{"compound": "amorphous SiO2 with 4.1 OH per nm²", "system": "C atom (in a molecule with no bond to the surface; bonded to 3 H and N; one of 8 alike) of intact adsorbed Mo(NMe2)4, coverage 0.69 per nm²", "method": "HSE06 ΔSCF on r2SCAN+rVV10 geometries", "remark": "not checked against measurements; one small patch, and a learned potential made the glass; the surface is metastable, as it has a lower form; at best metastable, as a reacted form is lower", "core-level C 1s binding-energy shift (relative to C bonded to 3 H and N in gaseous Mo(NMe2)4) [eV]": 0.30}
{"compound": "clean monoclinic HfO2(-111) surface", "system": "C atom (in C9H24HfN3; bonded to 3 H and C; C-C 1.52 Å) of the adsorbed product of the step Hf(NEtMe)4 → Hf(NEtMe)3* + NEtMe*, 0.76 nm⁻² coverage", "method": "HSE06 ΔSCF on r2SCAN+rVV10 geometries", "remark": "not checked against measurements; the product may have lower forms", "C 1s photoelectron peak shift on the binding-energy scale, taking C bonded to 3 H and one C in vapor-phase TEMAH as zero [eV]": 0.07}